* Kr in No. 229: rVV10 structural energy difference ΔE relative to the hcp phase 7.15 meV/atom
* Xe in Fmmm: r2SCAN (remark: doubtful: it includes the strain energy of another functional's geometry) structural energy difference ΔE relative to the hcp phase 12.63 meV/atom